When Al2AsSb (Pmn21) (-1.5% uniaxial strain along [010]) is calculated with PBE+D3(BJ), the me* is 0.34 m_e.
When AgTaO3 (Pm-3m) (-2% biaxial strain in the (001) plane) is calculated with PBE, the me* is 0.33 m_e.
When Pb3ZrTi2O9 (Cmmm) is calculated with r²SCAN (remark: doubtful), the me* is 0.75 m_e.
We ran PBEsol on WAs2O7 (P21/c) (+2.4% biaxial strain in the (010) plane) and found that its me* is 1.04 m_e.
When SbBN2 (R3) is calculated with PBE+D3(BJ), the me* is 1.24 m_e.
When SrSnBr4 (P4/nmm) (at 4 GPa) is calculated with rVV10, the me* is 0.45 m_e.
When Li2BiPF12 (P-1) (on the lattice of Li2BiAsF12) is calculated with PBEsol, the me* is 2.05 m_e.
We ran PBE on LuF3 (P-3m1) (-1.2% biaxial strain in the (0001) plane) and found that its me* is 0.51 m_e.
When Si3GeO8 (C2) (+3.38% shear strain between [010] and [001]) is calculated with WC, the me* is 0.62 m_e.
When Rb2SnF6 (P-3) is calculated with LDA, the me* is 0.61 m_e.
When AgGaSeTe (Cc) (-2.4% biaxial strain in the (001) plane) is calculated with PW91, the me* is 0.04 m_e.
We ran PBEsol on beta-Zn2V2O7 (C2/m) (+3% biaxial strain in the (010) plane) and found that its me* is 1.28 m_e.